crystal; symmetry; case; experimental value; theory; remark; result
Zr₂MoO₆F₂; Cmm2; -; -; DFT-HSE06; -; calculated energy band gap 3.01 eV
BaZnSiO₄; I4̄; -; -; r²SCAN, for one domain at 0 K; -; absolute value of the piezoelectric charge constant d33 along the c axis 0.0 pC/N
BaMo₂N₄; I4̄; -; -; DFT-r2SCAN; -; "α_sol (flat surface) 58 %; visible light transmittance of a film 200 nm thick 2 %; intermediate-to-maximum principal plasma frequency ratio 1; optical reflectivity at a wavelength of 555 nm 16 %; plasmonic FOM (−Re ε/Im ε) at 555 nm 0.00; ΔR between polarizations at 555 nm 5 points"
LiSn₃; Pm3̄m; -; -; isotropic Eliashberg theory in PBEsol; -; isotropic Eliashberg Tc 5.8 K
ordered Na₀.₅Li₁.₅SO₄; P3̄; -; -; PBEsol, harmonic; -; "PBEsol frequency of the lowest zone-center optical mode (imaginary given as negative) 61 cm⁻¹; highest Γ-point phonon frequency without LO-TO splitting (PBEsol) 1178 cm⁻¹; lowest phonon frequency at cell-doubling q-points (PBEsol, negative if imaginary) 35 cm⁻¹; most negative phonon frequency (PBEsol, 0 if no imaginary modes) 0 cm⁻¹; maximum lattice vibrational frequency at the PBEsol level 1242 cm⁻¹; centroid of the PBEsol phonon density of states 457 cm⁻¹"
ScCuSn; F4̄3m; -; -; DFT-r2SCAN; -; "mass per unit volume 6.34 g/cm3; signed distance to the hull of all other phases (positive above) -134 meV/atom; cohesive energy per atom 4.32 eV atom⁻¹; DOS at the Fermi level 0.15 per eV per atom"
VH; Cccm; -; VH (phase not stated): density 5.4 g/cm³; DFT-r2SCAN; -; "mass per unit volume 5.18 g/cm3; signed distance to the hull of all other phases (positive above) -33 meV/atom; cohesive energy per atom 3.78 eV atom⁻¹; DOS at the Fermi level 0.09 per eV per atom"
orthorhombic Sb₂O₃; Pccn; -; -; a fit to the RPA's screening (on r²SCAN's bands); -; screening wavenumber 1.28 Å⁻¹
Cs₂ZnSiTe₄; C2; -; -; DFT-r2SCAN; -; ΔHf -0.79 eV atom⁻¹
InGa11B4O24; Pm; -; -; DFT-r2SCAN; -; "separation ΔE between the top valence band and the next lower band at the hole band edge 0.00 eV; smallest splitting between the lowest and next conduction bands near the conduction band minimum 1.95 eV; minimum splitting between the top two valence bands near the VBM 0.00 eV; splitting between the spin-up and spin-down conduction band minima 0.00 eV; absolute VBM offset between spin channels 0.00 eV"
V₇Pt; Pm3̄; -; -; DFT-r2SCAN; -; "mass per unit volume 8.46 g/cm3; cohesive energy per atom 5.07 eV atom⁻¹; DOS at the Fermi level 1.18 per eV per atom"
Ag3SBr3Cl; C2; -; -; r²SCAN+rVV10; -; volume 24.5 Å³/atom
Zr₄HCl₄; R3m; -; -; DFT-r2SCAN; -; "width of the hyperbolic energy window 0.04 eV; chroma 4; color coordinate L* 65; red–green coordinate a* -4; b* -1; lowest plasma energy Ep over electric-field directions 0.04 eV"
Ga₂B₄O₉; C2/m; -; -; DFT-r2SCAN; -; "electronic part of the relative permittivity (εel) 2.70; min. optical phonon freq. (Γ point) 54 cm⁻¹; highest optical phonon frequency for q → 0 including the nonanalytic term 1599 cm⁻¹"
TiNb2; P-3m1; -; -; DFT-r2SCAN; the magnetic order is undecided; "maximum local moment m_max 0.78 μB; μ0M 0.00 T; absolute DOS spin polarization at EF 0.0 %; E(lowest non-FM order) − E(FM) -2 meV per magnetic atom"
Cs₂SiH₂Cl₄; I4/mmm; start: r²SCAN; -; GW (G₀W₀@r²SCAN); -; calculated energy band gap 7.47 eV
6R-PbI₂; R3̄m; -; PbI2 (2H, P-3m1): band gap 2.53 eV; DFT-HSE06; -; calculated Eg (direct) 2.95 eV
Ca₈Si₁₇O₃₆F₁₂; P2; -; -; DFT-r2SCAN; -; magnetization M 0.00 μB per atom
ThSe₃; P2₁/m; -; -; DFT-HSE06; -; calculated Eg (direct) 1.92 eV
PdP₂; R3̄; -; -; DFT-r2SCAN; -; magnetization M 0.00 μB per atom
Ag₂SeO₃; Cm; -; Ag2SeO3 (P21/c): density 5.93 g/cm³ (298 K); rev-vdW-DF2; -; "mass per unit volume 6.00 g/cm3; signed distance to the hull of all other phases (positive above) 64 meV/atom"
Sr₂BiTaO₆; P2₁/c; -; -; DFT-HSE06; -; calculated Eg (direct) 3.61 eV
AcAuBi2; P4/nmm; -; -; r²SCAN+rVV10; -; volume 29.5 Å³/atom
ZnSc2Se4; Pnma; gap: G0W0, wavelength: 589, thickness: 500; -; r²SCAN with independent particles and G0W0's gap; -; "spread in the absorption edge across light polarizations 0.35 eV; abs. coeff. (589 nm) 0.00 per μm; maximum theoretical power conversion efficiency (PCE) of a solar absorber layer 500 nm thick 5.9 %; ε∞ (IPA) 6.90"